Calculated properties

YMnInS3 (Cmcm) by HSE06 hybrid DFT → theoretical least direct gap 2.52 eV
monoclinic V2P2O7 (C2/m) by HSE06 hybrid DFT → theoretical least direct gap 4.33 eV
orthorhombic Cs2TlBr5 (Pnma) by HSE06 hybrid DFT → theoretical least direct gap 2.06 eV, theoretical band gap with spin-orbit coupling 2.02 eV, theoretical least direct gap with spin-orbit coupling 2.02 eV
tetragonal NaTlCd2O4 (I4/mmm) by r2SCAN meta-GGA → theoretical least direct gap 1.19 eV, theoretical band gap with spin-orbit coupling 0.14 eV